Computed values

Within rev-vdW-DF2, an adlayer of CO on Al-terminated D023-ZrAl3(110) (1.47 nm² cell) (remark: not checked against measurements) is found to have a mean adsorption energy (per adsorbate, negative for favorable adsorption) at a surface density of 12.2 nm⁻² of -0.73 eV.